## CoAl<sub>12</sub>(001) slab (Im-3), 7.4-Å-thick slab
DFT (PBEsol) results
surface energy: 1.13 J/m2

## Cs<sub>3</sub>GaF<sub>6</sub>(11-20) slab (R-3), 6.7-Å-thick slab
DFT (PBEsol) results
surface energy: 0.21 J/m2